Calculated properties

formula & symmetry & theory & remark & net magnetic moment μ [μB/atom] \\
\hline
orthorhombic K₄ScCr₂F₁₂ & Fdd2, orthorhombic & r2SCANh & - & 0.0 \\
orthorhombic ThMnSi & Pnma, orthorhombic & r2SCAN meta-GGA & - & 0.0 \\
orthorhombic BaZrSe₃ (barium zirconium selenide) & Pnma, orthorhombic & r2SCAN+rVV10 & - & 0.0 \\
PbSO4 & Cmcm & GGA-PBE & - & 0.0 \\
cubic CeNi₄Hg & F-43m, cubic & r2SCAN meta-GGA & the magnetic order is undecided & 0.0 \\
Ti7AlH2 & Fm-3m & r2SCAN meta-GGA & - & 0.0 \\
orthorhombic Cs₂Sn₂O₃ & Pnma, orthorhombic & HSEsol & - & 0.0 \\
double perovskite Sr₂CaMoO₆ & - & r2SCANh & - & 0.0 \\
orthorhombic PdCl₂ (palladium dichloride) & Imma, orthorhombic & r2SCAN+rVV10 & - & 0.0 \\
triclinic (C₆H₄O₂)(Cl₂) & P-1, triclinic & r2SCAN+D4 & - & 0.0 \\
bct elemental silicon & I4/mmm, tetragonal & r2SCAN meta-GGA & - & 0.0 \\
LuYBi2 & R-3m & GGA-PBE & - & 0.0 \\
Li3Y2Sb3 & R-3m & GGA-PBE & - & 0.0 \\
orthorhombic MnSeO₄ (manganese(II) selenate) & Cmcm, orthorhombic & r2SCAN meta-GGA & - & 0.0 \\
tetragonal SrHgF₄ & I4₁/amd, tetragonal & r2SCAN+rVV10 & - & 0.0 \\
orthorhombic Rb₃Pt₄Tl₂In & Cmmm, orthorhombic & r2SCAN meta-GGA & - & 0.0 \\
tetragonal Sc₂Pt₂Sn & P4/mbm, tetragonal & r2SCAN meta-GGA & - & 0.0 \\
monoclinic AgHgBr₃ & Cc, monoclinic & r2SCAN meta-GGA & - & 0.0 \\
monoclinic LaYBeO₄ & P2₁/c, monoclinic & r2SCAN meta-GGA & - & 0.0 \\
tetragonal RbAlH₄ & I4₁/amd, tetragonal & r2SCAN+rVV10 & - & 0.0 \\
monoclinic La(CN₂)Cl & P2₁/m, monoclinic & GGA-PBE & - & 0.0 \\
monoclinic GeTa₂Te₄ & P2/m, monoclinic & r2SCAN+rVV10 & - & 0.0 \\
Mn3Si2B3O12 & Ia-3d & r2SCAN+U & the magnetic order is undecided & 0.7 \\
orthorhombic NaPdAs & Cmcm, orthorhombic & r2SCAN meta-GGA & - & 0.0 \\
tetragonal Cs₂RuCl₆ (cesium hexachlororuthenate) & I4/mmm, tetragonal & r2SCAN+rVV10 & - & 0.0 \\
hexagonal Y₄Co₃Al₅ & P-6m2, hexagonal & r2SCAN meta-GGA & - & 0.0 \\
monoclinic FeNbV₂O₈ & P2, monoclinic & r2SCAN+U & - & 0.2 \\
GdSF & P4/nmm & r2SCAN+rVV10 & - & 2.3 \\
tetragonal K₂Ca₂OTe₂ & I4/mmm, tetragonal & r2SCAN+rVV10 & - & 0.0 \\
hexagonal Co₄Pt & P6₃/mmc, hexagonal & r2SCAN meta-GGA & - & 1.6 \\
orthorhombic RbCu₂TaSe₄ & Ama2, orthorhombic & r2SCAN+rVV10 & - & 0.0 \\
CaTaS3 & Cmcm & rev-vdW-DF2 & - & 0.0 \\